DFT results

Ba2AlGeP in P21/m | r2SCAN+rVV10 shifted to the HSE06 gap | computed blueshift of the absorption onset from the bandgap: 0.28 eV | photon energy hν at the 10 per micron onset of direct absorption: 1.09 eV | direct optical absorption coefficient α at λ = 589 nm: 31 per μm | theoretical maximum power conversion efficiency of a 0.5 μm thick solar cell from direct absorption: 15.7 %